MoTiNiO6 (space group P42nm, #102) / r2SCAN+U / average Ni Bader charge 1.41 e / average Ti Bader charge 2.42 e / average Mo Bader charge 2.96 e / average O Bader charge -1.13 e